DFT results

Compound & Case & Functional & Result \\
\hline
solid Zn(acac)2(py) & 4 formula units per primitive cell of the P21/c molecular crystal & rev-vdW-DF2 & ⟨Zn–O⟩ 2.046 Å; ⟨Zn–N⟩ 2.052 Å; intermolecular d_min(O···H) 2.26 Å; intermolecular d_min(C···H) 2.79 Å; intermolecular d_min(N···H) 2.69 Å; intermolecular d_min(Zn···C) 3.88 Å \\
solid Zn(C4H11NO)(acac)2 (C4H11NO has SMILES CN(C)CCO) & 2 formula units per primitive cell of the P-1 molecular crystal & rev-vdW-DF2 & ⟨Zn–O⟩ 2.105 Å; ⟨Zn–N⟩ 2.236 Å; intermolecular d_min(O···H) 1.67 Å; intermolecular d_min(C···H) 2.56 Å; shortest intermolecular O···O distance 2.64 Å; intermolecular d_min(Zn···O) 4.04 Å \\
solid Zn(ptac)2(CH4O)2 (CH4O has SMILES CO) & P-1 molecular crystal with 1 formula unit in the primitive unit cell & rev-vdW-DF2 & ⟨Zn–O⟩ 2.100 Å; intermolecular d_min(O···H) 1.80 Å; intermolecular d_min(C···H) 2.75 Å; shortest intermolecular O···O distance 2.79 Å; intermolecular d_min(Zn···O) 4.09 Å \\
solid Zn(C10H18NO)2 (C10H18NO has SMILES CCC(CC)N=C(C)C=C(C)[O-]) & 4 formula units per primitive cell of the P21/c molecular crystal & rev-vdW-DF2 & ⟨Zn–O⟩ 1.973 Å; ⟨Zn–N⟩ 2.004 Å; intermolecular d_min(C···H) 2.55 Å; shortest intermolecular H···H distance 2.13 Å; intermolecular d_min(O···H) 2.48 Å; intermolecular d_min(Zn···C) 4.12 Å \\